CdGa4As4S [#160], lattice fixed to that of ZnGa4As4S by SCAN → computed smallest direct gap 0.966 eV
gadolinium orthoarsenate [#141], +2.25% [110]/[001] shear strain by GGA-PBEsol → lowest zone-center optical phonon frequency (negative if imaginary) 81.36 cm⁻¹
Mg2TaAlB8 [#191] by GGA-PBEsol (remark: without LO-TO splitting) → maximum zone-center phonon frequency (no LO-TO splitting) 921 cm⁻¹
ordered HgGeSb1.5As0.5 [#5] by r²SCAN → lowest zone-center optical phonon frequency (negative if imaginary) 18.41 cm⁻¹